Simulation summary

We ran vdW-DF on rhombohedral PbWF6 [R-3, no. 148] and found that its formation energy is -2.53 eV atom⁻¹.

We ran hybrid DFT (HSE06) on FeRh2In [Fm-3m] and found that its lowest zone-center optical phonon frequency (negative if imaginary) is 185.3 cm-1.

We ran DFT (LDA) on Pt3Rh [Pm-3m] (on the lattice of Mn3Rh) and found that its electronic density of states near the Fermi level (within about 0.2 eV) is 1.087 states/eV per atom and its average v_F is 5.660 10⁵ m/s.

We ran hybrid DFT (HSE06) on monoclinic ordered GeS0.2Se0.8 [C2/m, no. 12] and found that its calculated band gap is 0.16 eV.